Computed values

## MgZnSSe in Pmm2, +2% biaxial strain in the (001) plane
LAK results
atomic volume: 23.6 Å³ per atom